{"formula": "a-In-Ga-O (cation ratio In:Ga = 1:5)", "case": "O atom (bonded to 1 In and 2 Ga; 3.30 Å from the defect) at an O vacancy with two H 3.9 and 4.1 Å away (charge 0; as two H on metals; the missing O was bonded to 3 Ga; the metals nearest to the vacant site are Ga at 2.1 Å, Ga at 2.1 Å, Ga at 2.8 Å, Ga at 2.9 Å and Ga at 2.9 Å)", "xc": "r²SCAN", "remark": "not checked against measurements; a learned potential made the glass; includes a lasting rearrangement of the glass; with the core hole its sign may differ", "O 1s XPS binding energy shift (initial-state approximation) referenced to the mean of all O sites in the defect-free film [eV]": 0.03, "ΔEB(O 1s, initial state) with respect to the same site in the defect-free cell [eV]": -0.21}
{"formula": "amorphous In-Ga-Zn-O (In:Ga:Zn = 2:1:2)", "case": "O atom (bonded to 3 In and 1 Zn; 3.32 Å from the defect) at interstitial H (charge -1; as a hydroxyl; nearest metals In at 2.6 Å, Zn at 2.6 Å, Zn at 2.6 Å, In at 2.7 Å and In at 2.8 Å)", "xc": "r²SCAN", "remark": "not checked against measurements; a learned potential made the glass; it may ionize in a larger cell; metals trap two of the electrons, and in HSE06 such forms are almost never as stable as charge +1; without the cell's charged background, about 0.2 eV higher per unit of positive charge; with the core hole its sign may differ", "O 1s XPS binding energy shift (initial-state approximation) referenced to the mean of all O sites in the defect-free film [eV]": 0.23, "ΔEB(O 1s, initial state) with respect to the same site in the defect-free cell [eV]": -0.29}
{"formula": "a-In-Zn-O (cation ratio In:Zn = 2:1)", "case": "O atom (bonded to 1 In and 3 Zn; 3.44 Å from the defect) at interstitial H (charge -1; as H on metal; nearest metals Zn at 1.9 Å, In at 2.0 Å, Zn at 2.1 Å, Zn at 2.8 Å and In at 3.3 Å)", "xc": "r²SCAN", "remark": "not checked against measurements; a learned potential made the glass; usually not the lowest form at this charge; without the cell's charged background, about 0.2 eV higher per unit of positive charge; with the core hole its sign may differ", "O 1s XPS binding energy shift (initial-state approximation) referenced to the mean of all O sites in the defect-free film [eV]": 0.01, "ΔEB(O 1s, initial state) with respect to the same site in the defect-free cell [eV]": -0.04}
{"formula": "amorphous Ga-Zn oxide (Ga:Zn = 5:1)", "case": "O atom (bonded to 3 Ga; 3.56 Å from the defect) at interstitial H (charge +1; as a hydroxyl; nearest metals Ga at 2.5 Å, Ga at 2.5 Å, Ga at 2.8 Å, Zn at 3.1 Å and Zn at 3.3 Å)", "xc": "r²SCAN", "remark": "not checked against measurements; a learned potential made the glass; without the cell's charged background, about 0.2 eV higher per unit of positive charge; with the core hole its sign may differ", "O 1s XPS binding energy shift (initial-state approximation) referenced to the mean of all O sites in the defect-free film [eV]": 0.28, "ΔEB(O 1s, initial state) with respect to the same site in the defect-free cell [eV]": 0.16}
{"formula": "a-In-Zn-O (cation ratio In:Zn = 5:1)", "case": "O atom (bonded to 4 In; to 3 In without the defect; 2.90 Å from the defect) at an O vacancy holding one H (charge -1; as H on metal; the missing O was bonded to 4 In; nearest metals In at 1.9 Å, In at 2.0 Å, In at 2.3 Å, In at 2.9 Å and Zn at 3.7 Å)", "xc": "r²SCAN", "remark": "not checked against measurements; a learned potential made the glass; it may ionize in a larger cell; metals trap two of the electrons, and in HSE06 such forms are almost never as stable as charge +1; without the cell's charged background, about 0.2 eV higher per unit of positive charge; with the core hole its sign may differ", "O 1s XPS binding energy shift (initial-state approximation) referenced to the mean of all O sites in the defect-free film [eV]": -0.12, "ΔEB(O 1s, initial state) with respect to the same site in the defect-free cell [eV]": 0.34}
{"formula": "a-In-Ga-O (cation ratio In:Ga = 2:1)", "case": "O atom (bonded to 1 In and 2 Ga; 3.88 Å from the defect) at interstitial H (charge -1; as a hydroxyl; nearest metals Ga at 2.3 Å, Ga at 2.4 Å, In at 2.6 Å, In at 2.8 Å and Ga at 3.0 Å)", "xc": "r²SCAN", "remark": "not checked against measurements; a learned potential made the glass; it may ionize in a larger cell; metals trap two of the electrons, and in HSE06 such forms are almost never as stable as charge +1; includes a lasting rearrangement of the glass; without the cell's charged background, about 0.2 eV higher per unit of positive charge; with the core hole its sign may differ", "O 1s XPS binding energy shift (initial-state approximation) referenced to the mean of all O sites in the defect-free film [eV]": 0.17, "ΔEB(O 1s, initial state) with respect to the same site in the defect-free cell [eV]": 0.05}
{"formula": "a-Ga-Zn-O (cation ratio Ga:Zn = 1:5)", "case": "O atom (bonded to 4 Zn; 2.57 Å from the defect) at an O vacancy holding two H (charge 0; as two H on metals; the missing O was bonded to 4 Zn; nearest metals Zn at 2.0 Å, Zn at 2.1 Å, Zn at 2.4 Å, Zn at 2.8 Å and Zn at 2.9 Å)", "xc": "r²SCAN", "remark": "not checked against measurements; a learned potential made the glass; includes a lasting rearrangement of the glass; with the core hole its sign may differ", "O 1s XPS binding energy shift (initial-state approximation) referenced to the mean of all O sites in the defect-free film [eV]": -0.18, "ΔEB(O 1s, initial state) with respect to the same site in the defect-free cell [eV]": -0.21}
{"formula": "amorphous In-Ga-Zn-O (In:Ga:Zn = 2:3:1)", "case": "O atom (bonded to 1 In and 2 Ga; 3.08 Å from the defect) at an O vacancy holding one H (charge +1; as H on metal; the missing O was bonded to 1 In and 2 Ga; nearest metals Ga at 1.8 Å, In at 2.2 Å, Ga at 2.5 Å, Ga at 3.4 Å and Ga at 3.8 Å)", "xc": "r²SCAN", "remark": "not checked against measurements; a learned potential made the glass; without the cell's charged background, about 0.2 eV higher per unit of positive charge; with the core hole its sign may differ", "O 1s XPS binding energy shift (initial-state approximation) referenced to the mean of all O sites in the defect-free film [eV]": 0.14, "ΔEB(O 1s, initial state) with respect to the same site in the defect-free cell [eV]": -0.12}
{"formula": "amorphous In-Ga-Zn-O (In:Ga:Zn = 2:1:3)", "case": "O atom (bonded to 2 In and 2 Zn; to 3 In and 1 Zn without the defect; 3.90 Å from the defect) at interstitial H (charge +1; as a hydroxyl; nearest metals Zn at 2.2 Å, Zn at 2.4 Å, Zn at 2.4 Å, Zn at 2.5 Å and Zn at 3.2 Å)", "xc": "r²SCAN", "remark": "not checked against measurements; a learned potential made the glass; includes a lasting rearrangement of the glass; without the cell's charged background, about 0.2 eV higher per unit of positive charge; with the core hole its sign may differ", "O 1s XPS binding energy shift (initial-state approximation) referenced to the mean of all O sites in the defect-free film [eV]": 0.20, "ΔEB(O 1s, initial state) with respect to the same site in the defect-free cell [eV]": 0.41}
{"formula": "In2O3 (amorphous)", "case": "O atom (bonded to 3 In; 2.56 Å from the defect) at an O vacancy holding two H (charge 0; as two H on metals; the missing O was bonded to 4 In; nearest metals In at 2.1 Å, In at 2.2 Å, In at 2.4 Å, In at 2.9 Å and In at 3.9 Å)", "xc": "r²SCAN", "remark": "not checked against measurements; a learned potential made the glass; with the core hole its sign may differ", "O 1s XPS binding energy shift (initial-state approximation) referenced to the mean of all O sites in the defect-free film [eV]": -0.15, "ΔEB(O 1s, initial state) with respect to the same site in the defect-free cell [eV]": -0.14}
{"formula": "amorphous In-Ga oxide (In:Ga = 1:1)", "case": "O atom (bonded to 2 In and 1 Ga; 2.94 Å from the defect) at an O vacancy (charge 0; the missing O was bonded to 2 In and 1 Ga; nearest metals Ga at 1.6 Å, In at 2.0 Å, In at 2.3 Å, In at 3.6 Å and In at 3.7 Å)", "xc": "r²SCAN", "remark": "not checked against measurements; a learned potential made the glass; with the core hole its sign may differ", "O 1s XPS binding energy shift (initial-state approximation) referenced to the mean of all O sites in the defect-free film [eV]": 0.04, "ΔEB(O 1s, initial state) with respect to the same site in the defect-free cell [eV]": 0.22}
{"formula": "amorphous In-Ga-Zn-O (In:Ga:Zn = 10:1:1)", "case": "O atom (bonded to 3 In; 3.04 Å from the defect) at interstitial H (charge -1; as H on metal; nearest metals In at 1.8 Å, Zn at 2.7 Å, In at 2.9 Å, In at 3.3 Å and Ga at 3.3 Å)", "xc": "r²SCAN", "remark": "not checked against measurements; a learned potential made the glass; the structure isn't a minimum in HSE06; usually not the lowest form at this charge; without the cell's charged background, about 0.2 eV higher per unit of positive charge; with the core hole its sign may differ", "O 1s XPS binding energy shift (initial-state approximation) referenced to the mean of all O sites in the defect-free film [eV]": -0.64, "ΔEB(O 1s, initial state) with respect to the same site in the defect-free cell [eV]": -0.47}
{"formula": "amorphous In-Ga-Zn oxide (In:Ga:Zn = 5:1:3)", "case": "O atom (bonded to 1 Ga and 3 Zn; 3.43 Å from the defect) at interstitial H (charge -1; as a hydroxyl; nearest metals Zn at 2.6 Å, In at 2.6 Å, Ga at 2.6 Å, Zn at 2.6 Å and Ga at 2.7 Å)", "xc": "r²SCAN", "remark": "not checked against measurements; a learned potential made the glass; it may ionize in a larger cell; metals trap two of the electrons, and in HSE06 such forms are almost never as stable as charge +1; includes a lasting rearrangement of the glass; without the cell's charged background, about 0.2 eV higher per unit of positive charge; with the core hole its sign may differ", "O 1s XPS binding energy shift (initial-state approximation) referenced to the mean of all O sites in the defect-free film [eV]": 0.28, "ΔEB(O 1s, initial state) with respect to the same site in the defect-free cell [eV]": -0.06}
{"formula": "amorphous In-Ga-Zn-O (In:Ga:Zn = 1:3:6)", "case": "O atom (bonded to 1 Ga and 2 Zn; 2.94 Å from the defect) at interstitial H (charge +1; as a hydroxyl; nearest metals Zn at 2.5 Å, Zn at 2.5 Å, Zn at 2.6 Å, Ga at 3.1 Å and In at 3.6 Å)", "xc": "r²SCAN", "remark": "not checked against measurements; a learned potential made the glass; includes a lasting rearrangement of the glass; without the cell's charged background, about 0.2 eV higher per unit of positive charge; with the core hole its sign may differ", "O 1s XPS binding energy shift (initial-state approximation) referenced to the mean of all O sites in the defect-free film [eV]": 0.31, "ΔEB(O 1s, initial state) with respect to the same site in the defect-free cell [eV]": 0.16}
{"formula": "a-Ga-Zn-O (cation ratio Ga:Zn = 2:1)", "case": "O atom (bonded to 3 Ga; 3.69 Å from the defect) at interstitial H (charge +1; as a hydroxyl; nearest metals Zn at 2.3 Å, Ga at 2.4 Å, Zn at 2.8 Å, Ga at 3.0 Å and Ga at 3.1 Å)", "xc": "r²SCAN", "remark": "not checked against measurements; a learned potential made the glass; without the cell's charged background, about 0.2 eV higher per unit of positive charge; with the core hole its sign may differ", "O 1s XPS binding energy shift (initial-state approximation) referenced to the mean of all O sites in the defect-free film [eV]": 1.02, "ΔEB(O 1s, initial state) with respect to the same site in the defect-free cell [eV]": 0.09}
{"formula": "amorphous In-Ga-Zn oxide (In:Ga:Zn = 1:1:4)", "case": "O atom (bonded to 4 Zn; 3.47 Å from the defect) at interstitial H (charge -1; as H on metal; nearest metals Zn at 1.6 Å, Zn at 1.8 Å, Zn at 2.7 Å, Zn at 3.0 Å and Ga at 3.1 Å)", "xc": "r²SCAN", "remark": "not checked against measurements; a learned potential made the glass; usually not the lowest form at this charge; without the cell's charged background, about 0.2 eV higher per unit of positive charge; with the core hole its sign may differ", "O 1s XPS binding energy shift (initial-state approximation) referenced to the mean of all O sites in the defect-free film [eV]": -0.04, "ΔEB(O 1s, initial state) with respect to the same site in the defect-free cell [eV]": -0.24}
{"formula": "amorphous In-Ga-Zn oxide (In:Ga:Zn = 1:4:1)", "case": "O atom (bonded to 2 Ga and 1 Zn; 3.84 Å from the defect) at an O vacancy holding one H (charge +1; as H on metal; the missing O was bonded to 1 In and 2 Ga; nearest metals Ga at 1.8 Å, Ga at 1.9 Å, In at 2.4 Å, Ga at 3.2 Å and Ga at 3.5 Å)", "xc": "r²SCAN", "remark": "not checked against measurements; a learned potential made the glass; without the cell's charged background, about 0.2 eV higher per unit of positive charge; with the core hole its sign may differ", "O 1s XPS binding energy shift (initial-state approximation) referenced to the mean of all O sites in the defect-free film [eV]": -0.17, "ΔEB(O 1s, initial state) with respect to the same site in the defect-free cell [eV]": -0.01}
{"formula": "a-Ga-Zn-O (cation ratio Ga:Zn = 1:2)", "case": "O atom (bonded to 1 Ga and 3 Zn; 3.08 Å from the defect) at an O vacancy holding one H (charge +1; as H on metal; the missing O was bonded to 4 Zn; nearest metals Zn at 1.7 Å, Zn at 2.0 Å, Zn at 2.2 Å, Zn at 2.7 Å and Zn at 3.2 Å)", "xc": "r²SCAN", "remark": "not checked against measurements; a learned potential made the glass; without the cell's charged background, about 0.2 eV higher per unit of positive charge; with the core hole its sign may differ", "O 1s XPS binding energy shift (initial-state approximation) referenced to the mean of all O sites in the defect-free film [eV]": 0.22, "ΔEB(O 1s, initial state) with respect to the same site in the defect-free cell [eV]": 0.06}
{"formula": "Ga2O3 (amorphous)", "case": "O atom (bonded to 3 Ga; 3.96 Å from the defect) at an O vacancy (charge +2; the missing O was bonded to 3 Ga; nearest metals Ga at 2.0 Å, Ga at 2.2 Å, Ga at 2.6 Å, Ga at 3.1 Å and Ga at 3.4 Å)", "xc": "r²SCAN", "remark": "not checked against measurements; a learned potential made the glass; without the cell's charged background, about 0.2 eV higher per unit of positive charge; with the core hole its sign may differ", "O 1s XPS binding energy shift (initial-state approximation) referenced to the mean of all O sites in the defect-free film [eV]": 0.34, "ΔEB(O 1s, initial state) with respect to the same site in the defect-free cell [eV]": -0.04}
{"formula": "a-In-Zn-O (cation ratio In:Zn = 1:2)", "case": "O atom (bonded to 2 In and 2 Zn; 3.13 Å from the defect) at an O vacancy holding one H (charge +1; as H on metal; the missing O was bonded to 4 Zn; nearest metals Zn at 1.9 Å, Zn at 1.9 Å, Zn at 2.4 Å, Zn at 3.1 Å and Zn at 3.2 Å)", "xc": "r²SCAN", "remark": "not checked against measurements; a learned potential made the glass; without the cell's charged background, about 0.2 eV higher per unit of positive charge; with the core hole its sign may differ", "O 1s XPS binding energy shift (initial-state approximation) referenced to the mean of all O sites in the defect-free film [eV]": 0.29, "ΔEB(O 1s, initial state) with respect to the same site in the defect-free cell [eV]": -0.02}
{"formula": "a-In-Ga-O (cation ratio In:Ga = 1:2)", "case": "O atom (bonded to 2 Ga; 3.21 Å from the defect) at an O vacancy (charge +2; the missing O was bonded to 1 In and 2 Ga; nearest metals In at 2.1 Å, Ga at 2.2 Å, Ga at 2.4 Å, Ga at 3.0 Å and Ga at 3.7 Å)", "xc": "r²SCAN", "remark": "not checked against measurements; a learned potential made the glass; includes a lasting rearrangement of the glass; without the cell's charged background, about 0.2 eV higher per unit of positive charge; with the core hole its sign may differ", "O 1s XPS binding energy shift (initial-state approximation) referenced to the mean of all O sites in the defect-free film [eV]": -0.68, "ΔEB(O 1s, initial state) with respect to the same site in the defect-free cell [eV]": 0.14}
{"formula": "a-In-Ga-O (cation ratio In:Ga = 3:1)", "case": "O atom (bonded to 4 In; 2.47 Å from the defect) at interstitial H (charge +1; as a hydroxyl; nearest metals In at 2.4 Å, In at 2.6 Å, In at 2.6 Å, In at 2.8 Å and In at 2.9 Å)", "xc": "r²SCAN", "remark": "not checked against measurements; a learned potential made the glass; without the cell's charged background, about 0.2 eV higher per unit of positive charge; with the core hole its sign may differ", "O 1s XPS binding energy shift (initial-state approximation) referenced to the mean of all O sites in the defect-free film [eV]": -0.03, "ΔEB(O 1s, initial state) with respect to the same site in the defect-free cell [eV]": -0.04}
{"formula": "a-In-Zn-O (cation ratio In:Zn = 1:5)", "case": "O atom (bonded to 4 Zn; 2.68 Å from the defect) at interstitial H (charge +1; as a hydroxyl; nearest metals Zn at 2.4 Å, Zn at 2.4 Å, Zn at 2.5 Å, Zn at 2.8 Å and Zn at 2.8 Å)", "xc": "r²SCAN", "remark": "not checked against measurements; a learned potential made the glass; without the cell's charged background, about 0.2 eV higher per unit of positive charge; with the core hole its sign may differ", "O 1s XPS binding energy shift (initial-state approximation) referenced to the mean of all O sites in the defect-free film [eV]": -0.19, "ΔEB(O 1s, initial state) with respect to the same site in the defect-free cell [eV]": -0.16}
{"formula": "amorphous In-Ga-Zn-O (In:Ga:Zn = 3:1:1)", "case": "O atom (neighbours In at 2.14 Å (which has 4 O), In at 2.14 Å (4 O), In at 2.17 Å (6 O), Zn at 2.19 Å (4 O); 1.96 Å from the defect) at an O vacancy holding one H (charge -1; as H on metal; the missing O was bonded to 3 In and 1 Zn; nearest metals In at 2.0 Å, Zn at 2.2 Å, In at 2.3 Å, In at 2.3 Å and Ga at 3.0 Å)", "xc": "r²SCAN", "remark": "not checked against measurements; a learned potential made the glass; it may ionize in a larger cell; metals trap two of the electrons, and in HSE06 such forms are almost never as stable as charge +1; includes a lasting rearrangement of the glass; without the cell's charged background, about 0.2 eV higher per unit of positive charge; with the core hole its sign may differ", "O 1s XPS binding energy shift (initial-state approximation) referenced to the mean of all O sites in the defect-free film [eV]": 0.08, "ΔEB(O 1s, initial state) with respect to the same site in the defect-free cell [eV]": 0.65}
{"formula": "amorphous In-Ga-Zn-O (In:Ga:Zn = 1:3:2)", "case": "O atom (bonded to 1 In and 2 Ga; 2.64 Å from the defect) at interstitial H (charge -1; as H on metal; nearest metals Zn at 1.6 Å, Ga at 1.9 Å, Ga at 2.7 Å, Zn at 2.7 Å and Zn at 3.6 Å)", "xc": "r²SCAN", "remark": "not checked against measurements; a learned potential made the glass; usually not the lowest form at this charge; without the cell's charged background, about 0.2 eV higher per unit of positive charge; with the core hole its sign may differ", "O 1s XPS binding energy shift (initial-state approximation) referenced to the mean of all O sites in the defect-free film [eV]": 0.34, "ΔEB(O 1s, initial state) with respect to the same site in the defect-free cell [eV]": -0.16}
{"formula": "amorphous In-Ga-Zn-O (In:Ga:Zn = 1:1:2)", "case": "O atom (bonded to 2 Ga and 2 Zn; to 1 Ga and 2 Zn without the defect; 3.82 Å from the defect) at an O vacancy (charge +2; the missing O was bonded to 1 Ga and 2 Zn; nearest metals Zn at 2.4 Å, Zn at 2.5 Å, Ga at 3.0 Å, Zn at 3.1 Å and Ga at 3.3 Å)", "xc": "r²SCAN", "remark": "not checked against measurements; a learned potential made the glass; without the cell's charged background, about 0.2 eV higher per unit of positive charge; with the core hole its sign may differ", "O 1s XPS binding energy shift (initial-state approximation) referenced to the mean of all O sites in the defect-free film [eV]": 0.21, "ΔEB(O 1s, initial state) with respect to the same site in the defect-free cell [eV]": 0.55}
{"formula": "a-Ga-Zn-O (cation ratio Ga:Zn = 1:1)", "case": "O atom (bonded to 1 Ga and 2 Zn; 3.77 Å from the defect) at interstitial H (charge -1; as H on metal; nearest metals Zn at 1.6 Å, Zn at 2.0 Å, Zn at 3.2 Å, Ga at 3.2 Å and Zn at 3.5 Å)", "xc": "r²SCAN", "remark": "not checked against measurements; a learned potential made the glass; usually not the lowest form at this charge; without the cell's charged background, about 0.2 eV higher per unit of positive charge; with the core hole its sign may differ", "O 1s XPS binding energy shift (initial-state approximation) referenced to the mean of all O sites in the defect-free film [eV]": -0.37, "ΔEB(O 1s, initial state) with respect to the same site in the defect-free cell [eV]": -0.03}
{"formula": "amorphous In-Ga-Zn oxide (In:Ga:Zn = 3:2:1)", "case": "O atom (bonded to 1 In and 2 Ga; 2.95 Å from the defect) at interstitial H (charge +1; as a hydroxyl; nearest metals Zn at 2.3 Å, Ga at 2.4 Å, In at 2.6 Å, Ga at 3.0 Å and In at 3.0 Å)", "xc": "r²SCAN", "remark": "not checked against measurements; a learned potential made the glass; without the cell's charged background, about 0.2 eV higher per unit of positive charge; with the core hole its sign may differ", "O 1s XPS binding energy shift (initial-state approximation) referenced to the mean of all O sites in the defect-free film [eV]": -0.28, "ΔEB(O 1s, initial state) with respect to the same site in the defect-free cell [eV]": 0.00}
{"formula": "amorphous In-Ga-Zn-O (In:Ga:Zn = 4:1:1)", "case": "O vacancy holding one H (charge +1)", "xc": "r²SCAN", "remark": "not checked against measurements; a learned potential made the glass; without the cell's charged background, about 0.2 eV higher per unit of positive charge; with the core hole its sign may differ; some sites include a lasting rearrangement of the glass", "ΔBE(O 1s) (initial state, with defect minus without for the same atoms, mean over O at r ≤ 4 Å from the defect, 21-site average) [eV]": 0.15, "initial-state O 1s BE shift (avg. over O within 4 Å of the defect vs. same atoms without it, min. of 21 sites) [eV]": 0.00, "initial-state ΔEB(O 1s) (mean for the defect's O neighbors within 4 Å, referenced to the same atoms in the defect-free cell, highest of 21 sites) [eV]": 0.27}
{"formula": "amorphous InGaZnO4 (cooled at 3 K/ps)", "case": "O atom (bonded to 1 Ga and 3 Zn; 3.62 Å from the defect) at interstitial H (charge -1; as a hydroxyl; nearest metals Ga at 2.4 Å, Ga at 2.4 Å, Zn at 2.6 Å, Ga at 3.2 Å and Ga at 3.3 Å)", "xc": "r²SCAN", "remark": "not checked against measurements; a learned potential made the glass; it may ionize in a larger cell; metals trap two of the electrons, and in HSE06 such forms are almost never as stable as charge +1; without the cell's charged background, about 0.2 eV higher per unit of positive charge; with the core hole its sign may differ", "O 1s XPS binding energy shift (initial-state approximation) referenced to the mean of all O sites in the defect-free film [eV]": -0.52, "ΔEB(O 1s, initial state) with respect to the same site in the defect-free cell [eV]": 0.09}